First-principles data

| compound | symmetry | case | theory | calculated direct band gap [eV] | measured |
|---|---|---|---|---|---|
| anti-La2O3-type Mg<sub>3</sub>N<sub>2</sub> | - | - | DFT (LDA) | 1.980 | Mg3N2 (anti-bixbyite, Ia-3): band gap = 2.8 eV |
| PtS2 | R-3m | at 8 GPa | DFT (r2SCAN) | 1.141 | - |